First-principles data

Within DFT-PBEsol, PdNiF6 (R-3) (remark: without LO-TO splitting) is found to have a top zone-centre optical mode of 553 cm-1.
WInO4 (Cmmm) (+2% biaxial strain in the (001) plane) was studied in PET-MAD-S 1.6 (machine-learned potential) (remark: without LO-TO splitting), where its top zone-centre optical mode equals 828 cm-1.
Li2GeSSe2 (Imm2) was studied in PET-OMat-S (machine-learned potential) (remark: without LO-TO splitting), where its top zone-centre optical mode equals 350 cm-1.
Within PET-MAD-S 1.6 (machine-learned potential), Tl4SiGe3P4 (Cm) (remark: without LO-TO splitting) is found to have a top zone-centre optical mode of 360 cm-1.
Within DFT-PBEsol, Tl2HSeBr (P21/m) (remark: without LO-TO splitting) is found to have a top zone-centre optical mode of 2211 cm-1.
LiRuBr6 (R-3) was studied in SevenNet-l3i5 (machine-learned potential) (remark: not the ground state; without LO-TO splitting), where its top zone-centre optical mode equals 203 cm-1.
SnCdS2 (R-3m) (on the lattice of SnHgS2) was studied in DFT-r2SCAN (remark: without LO-TO splitting), where its top zone-centre optical mode equals 333 cm-1.
RhCu5 (Cmmm) (+3.6% shear strain between [100] and [001]) was studied in PET-MAD-S 1.6 (machine-learned potential) (remark: without LO-TO splitting), where its top zone-centre optical mode equals 257 cm-1.
Within DFT-PBEsol, fluorite-type PtAl2 (Fm-3m) (-3.6% uniaxial strain along [001], other dimensions held) (remark: without LO-TO splitting) is found to have a top zone-centre optical mode of 341 cm-1.
Within DFT-PBEsol, Tl3Cd2Cl7 (I4/mmm) (remark: without LO-TO splitting) is found to have a top zone-centre optical mode of 257 cm-1.
Within GAM, H4SnNBr3 (R3) (remark: without LO-TO splitting) is found to have a top zone-centre optical mode of 3480 cm-1.
Ga7AlS8 (P3m1) (-1% uniaxial strain along [11-20]) was studied in PET-MAD-S 1.6+D3(BJ) (machine-learned potential) (remark: without LO-TO splitting), where its top zone-centre optical mode equals 449 cm-1.